Computed values

DFT-r2SCAN gives AuInSnS3 (#63) an electron effective mass of 0.49 m_e.
DFT-r2SCAN gives Ba3In2NpO9 (#164) an electron effective mass of 25.00 m_e.
DFT-r2SCAN predicts that Na2CaAsF (P4/mmm) has an electron effective mass of 0.32 m_e.
r2SCAN+rVV10 predicts that Ru(NH3)4(HSO3)2 (P21/c) has an electron effective mass of 0.61 m_e.